Computed values

DFT (PBEsol) run on As2Ge2Mg2PSb in P1 finished: directional harmonic mean hole mass ⟨1/m_h*⟩⁻¹ = 0.137 m₀
DFT (PBEsol) run on monoclinic O3W in P2_1/c, +3% shear, axes [010] and [001] finished: directional harmonic mean hole mass ⟨1/m_h*⟩⁻¹ = 1.752 m₀, elastic strain energy = 2.068 meV per atom, τ_shear = 1.656 GPa
optB88-vdW run on Na2O4SbY in P2/m finished: directional harmonic mean hole mass ⟨1/m_h*⟩⁻¹ = 0.975 m₀
GLLB-SC run on F6NaTa in P4_2/mcm (remark: doubtful) finished: directional harmonic mean hole mass ⟨1/m_h*⟩⁻¹ = 5.771 m₀
DFT-LDA run on PSnF7 in P-1 (remark: doubtful) finished: directional harmonic mean hole mass ⟨1/m_h*⟩⁻¹ = 3.211 m₀
hybrid DFT (HSE06) run on Cs2PbTe2 in Ibam (remark: doubtful) finished: directional harmonic mean hole mass ⟨1/m_h*⟩⁻¹ = 5.149 m₀
DFT-LDA run on Mg5Se3Te4Zn2 in R3m finished: directional harmonic mean hole mass ⟨1/m_h*⟩⁻¹ = 0.382 m₀
HLE17 run on Ga2GeMgO6 in R3 finished: directional harmonic mean hole mass ⟨1/m_h*⟩⁻¹ = 2.103 m₀
DFT-LDA run on F6NO2P in C2/m, at a pressure of 0.5 GPa (remark: doubtful) finished: directional harmonic mean hole mass ⟨1/m_h*⟩⁻¹ = 5.438 m₀
DFT (r2SCAN) run on Al3As7GaInY2 in Cm finished: directional harmonic mean hole mass ⟨1/m_h*⟩⁻¹ = 0.834 m₀
DFT (r2SCAN) run on Al6As5InP2 in Imm2 finished: directional harmonic mean hole mass ⟨1/m_h*⟩⁻¹ = 0.328 m₀
DFT (r2SCAN) run on AuCsSe2 in P4/mbm, at a pressure of 1.5 GPa finished: directional harmonic mean hole mass ⟨1/m_h*⟩⁻¹ = 0.977 m₀